First-principles data

compound  space group  system  method  remark  result
AlN  -  Ge substituting for Al next to Zr substituting for Al, charge +1, spin 1/2, about Cs symmetry, nucleus: Al with 4 N at 1.85 to 1.90 Å, 3.2 Å from the atom with the most spin, mean of 2 alike  DFT-HSE06  this charge is never the stable one; the isotropic part lacks core polarization  smallest-magnitude principal value of the ²⁷Al hyperfine tensor 9.80 MHz; intermediate-magnitude principal value of the ²⁷Al hyperfine tensor 10.4 MHz; principal ²⁷Al hyperfine coupling of largest magnitude 13.1 MHz
diamond cubic Si  Fd-3m  B on Si's site next to interstitial C, net spin 0 μB at charge +1 and 1 μB at charge 0  DD-r2SCAN  one vibration describes it poorly; the carrier changes its orbital on the way; from an extrapolated curve; such barriers missed their lab check, and real ones can be far lower  electron capture barrier Eb (classical, CCD, initial charge state q = +1) 0.39 eV
H-terminated Ge(100)-(2×1) (one H per dimer atom)  -  etch step (*Ge)2(*GeH)Ge• + FNO(g) → (*Ge)2(*GeH)GeF + NO(g) (the dangling bond taking F from FNO), A_cell = 1.28 nm²  r2SCAN+rVV10  -  change in supercell dipole along the outward surface normal, from the pre-reaction surface to the post-reaction surface free of gaseous products -0.20 e Å
amorphous In-Ga-Zn-O (In:Ga:Zn = 2:1:3)  -  O atom (bonded to 1 Ga and 4 Zn; 2.72 Å from the defect) at an O vacancy holding one H (charge +1; as H on metal; the missing O was bonded to 1 In, 1 Ga and 2 Zn; nearest metals Zn at 1.8 Å, Zn at 1.9 Å, In at 2.2 Å, Ga at 2.3 Å and Zn at 3.4 Å)  DFT-r2SCAN  such values missed their lab check; a learned potential made the glass; the sign means little, as η is near 1  ¹⁷O quadrupolar coupling constant C_Q 1.14 MHz; EFG asymmetry parameter η 0.95
α-Al2O3(0001) (initially bare) at a coverage of 2.9 HF/nm²  -  removal of one surface atom as AlF3(g), 1.37 nm² slab cell  rev-vdW-DF2//r2SCAN+rVV10  not checked against measurements; an upper bound  energy cost of removal at the easiest site found, with any ligands abstracted from the surface 6.40 eV
the aqueous equilibrium [Sr(C2H7O7P2)(H2O)7]⁺ ⇌ [Sr(C2H6O7P2)(H2O)5] + 2 H2O + H⁺  -  ligand, in any protonation state: 1-hydroxyethane-1,1-diphosphonate  LC-ωPBE-D3(BJ)/SMD//B3LYP-D4 with no outer waters and a literature proton hydration energy  the same calculation in ωB97M-V/SMD missed its lab check; the method's mean absolute error on like measurements is 4.1 log units  acid dissociation exponent at 25 °C -4.4
ordered Hf0.5Zr0.5O2  Pc  Au substituting for Hf, net spin moment: 0 μB for charge -3, 1 μB for charge -4  DD-r2SCAN  it has rearranged away from the named sites; one charge is never the lowest (negative U); the host also self-traps holes; such values missed their lab check  FWHM at 0 K of the luminescence from hole capture by a centre of charge -4 0.46 eV
(101) surface of α-cristobalite SiO2 with 4.9 Q³ silanols per nm²  -  reaction O-H* + SiH3Cl → O-SiH3* + HCl (first ligand exchange), A_cell = 1.63 nm²  HSE06-D3(BJ)//r2SCAN+rVV10 with a CCSD(T) cluster correction  not checked against measurements  energy change on reactant adsorption (adsorbed minus separated) -0.41 eV; reaction energy from separated reactants to separated products -0.18 eV; reaction energy from isolated reactants to adsorbed products (before desorption) -0.44 eV; energy cost of releasing the product molecule from the surface into the gas phase 0.26 eV
the reaction Co(iPr-amd)2* → Co(CH3CH(CH2)NC(CH3)NCH(CH3)CH3)(iPr-amd)* + H* on Co/Si-terminated CoSi(100) precovered with 5.1 Cl per nm²  -  1.56 nm² cell, iPr-amd: N,N'-diisopropylacetamidinate  optB88-vdW//rev-vdW-DF2  the same calculation in rev-vdW-DF2 missed its lab check on clean surfaces' barriers; the surface itself rearranges; the layer rearranges into a higher form than its reference, and a lower one may exist  ETS − E(gas-phase reactant) -0.61 eV
gallium zinc oxide (amorphous, 2 Ga per 1 Zn)  -  Ga atom (neighbours O at 1.88, 1.89, 1.91 and 2.34 Å; H at 1.58 Å; nearest metal Zn at 2.75 Å; 1.58 Å from the defect) at interstitial H (charge -1; as H on metal; nearest metals Ga at 1.6 Å, Zn at 1.9 Å, Ga at 3.0 Å, Ga at 3.3 Å and Ga at 3.6 Å)  r2SCAN ΔSCF  not checked against measurements; a learned potential made the glass; usually not the lowest form at this charge; includes a lasting rearrangement of the glass; without the cell's charged background, about 0.2 eV higher per unit of positive charge  Ga 2p core-level shift (CLS) from the mean Ga binding energy in the pristine film 0.00 eV
reaction SiH2I2* → SiHI2* + H* on Si-terminated Mo3Si(110) precovered with 3.7 N(CH3)2 per nm²  -  slab cell with a surface area of 1.35 nm²  r2SCAN+rVV10//rev-vdW-DF2  the same calculation in rev-vdW-DF2 missed its lab check on clean surfaces' barriers; the layer rearranges into a higher form than its reference, and a lower one may exist; the search may have missed a lower arrangement of the layer  transition-state energy relative to the adsorbed reactant 0.26 eV; reverse activation energy relative to the separately adsorbed products 0.25 eV; transition-state energy relative to that on the clean surface, both referenced to the gas phase 0.55 eV
reaction Ir(C2H4)2(acac)(g) + 13/2 H2(g) → Ir(s) + 2 CO(g) + 7 CH4(g)  -  acac: acetylacetonate  rev-vdW-DF2  this method missed its lab check, putting depositions too far uphill  E_elec(products) − E_elec(reactants) -5.01 eV; ΔrG at 200 °C, pi = 1 bar for every gas -5.90 eV; ΔrG at 300 °C, pi = 1 bar for every gas -6.22 eV; ΔrG at 400 °C, pi = 1 bar for every gas -6.51 eV
amorphous In2O3  -  O atom (bonded to 4 In; to 3 In without the defect; 3.19 Å from the defect) at an O vacancy holding one H (charge +1; as H on metal; the missing O was bonded to 3 In; nearest metals In at 2.1 Å, In at 2.2 Å, In at 2.3 Å, In at 3.1 Å and In at 3.2 Å)  LAK on r2SCAN geometries  such values missed their lab check; a learned potential made the glass; the sign means little, as η is near 1  ¹⁷O quadrupolar coupling constant C_Q -1.99 MHz
wurtzite ZnO with Li on 8.33% of the cation sites and Al on 8.33% of the cation sites  -  stress-free, one quasi-random Zn40Li4Al4O48 cell, lowest unconstrained path found for polarization reversal in 48 formula units  r2SCAN+rVV10  not checked against measurements  energy barrier for polarization reversal 48.3 meV per formula unit
otherwise clean InAs(110) surface  -  reaction AsH3(g) + CH3* → AsH2* + CH4(g) (exchange with a surface group; the molecule's H atom bonds to the surface group's C atom, and the rest of the molecule stays on the surface) at a surface In atom, H on an adjacent As, 1.57 nm² surface cell  ωB97M-V//r2SCAN+rVV10  not checked against measurements  surface reaction barrier from the adsorbed reactant, E_act 1.14 eV; transition state energy with respect to the isolated reactants 0.46 eV; backward barrier from the adsorbed products 1.84 eV
bare ruthenium (0001) substrate  -  band of the twist of CH2 bonded to C and three Ru (one mode per cell) at the reacting site after the step ZnEt2 → ZnEt* + Et*, 1.0 nm² per periodic cell  DFT-PBEsol  such values missed their lab check in r2SCAN+rVV10; the product may have lower forms  wave number (harmonic) 1380 cm⁻¹